OH on Ir(111) with 9.7 preadsorbed O atoms per nm², simulation cell of 1.03 nm² in the surface plane | rev-vdW-DF2 (remark: the layer rearranges into a higher form than its reference, and a lower one may exist; the search may have missed a lower arrangement of the layer) | smallest bond length between O of the adsorbate and Ir of the surface 1.97 Å | adsorbate O–H bond length 0.98 Å